Simulation summary

When (Ga, Mo) co-doped anatase TiO2 (2 Ga_Ti + 1 Mo_Ti in 16 f.u.) (energetically most favorable arrangement found, stress-free (P-4m2), referred to the ideal anatase cell with a ≤ b) is calculated with PBEsol (remark: the same calculation in r2SCAN+rVV10 missed its lab check), the soft-mode frequency along a is 243 cm-1, the soft-mode frequency along b is 243 cm-1, the soft-mode frequency along c is 318 cm-1, the soft-mode share of the ionic permittivity along a is 0.53, the soft-mode share of the ionic permittivity along b is 0.53 and the soft-mode share of the ionic permittivity along c is 0.55.
We ran LDA on rutile TiO2 codoped with 1 Ca_Ti and 2 F_O per 8 f.u. (lowest in energy of the arrangements tried, relaxed to σ_ij = 0, P1 space group, indexed on the ideal rutile cell with a ≤ b) (remark: the same calculation in r2SCAN+rVV10 missed its lab check; the cell is polar, so this may be a frozen ferroelectric's response; undoped rutile TiO2 comes out much too soft) and found that its soft-mode frequency along a is 96 cm-1, its soft-mode frequency along b is 96 cm-1, its soft-mode frequency along c is 136 cm-1, its soft-mode share of the ionic permittivity along a is 0.12, its soft-mode share of the ionic permittivity along b is 0.13 and its soft-mode share of the ionic permittivity along c is 0.11.
When SrTiO3 perovskite (2 Na_Sr + 1 O vacancy per 4 f.u.) (lowest-energy configuration found, zero stress, space group Cm, pseudocubic axes with a ≤ b ≤ c) is calculated with PBEsol (remark: the same calculation in r2SCAN+rVV10 missed its lab check; omits the quantum motion that keeps real SrTiO3 non-polar), the soft-mode frequency along a is 117 cm-1, the soft-mode frequency along b is 185 cm-1, the soft-mode frequency along c is 112 cm-1, the soft-mode share of the ionic permittivity along a is 0.18, the soft-mode share of the ionic permittivity along b is 0.17 and the soft-mode share of the ionic permittivity along c is 0.13.
When Ruddlesden-Popper Ba2SnO4 (stress-free, space group I4/mmm, the ideal Ruddlesden-Popper cell's axes a ≤ b) is calculated with LDA (remark: the same calculation in r2SCAN+rVV10 missed its lab check), the soft-mode frequency along a is 120 cm-1, the soft-mode frequency along b is 120 cm-1, the soft-mode frequency along c is 164 cm-1, the soft-mode share of the ionic permittivity along a is 0.52, the soft-mode share of the ionic permittivity along b is 0.52 and the soft-mode share of the ionic permittivity along c is 0.53.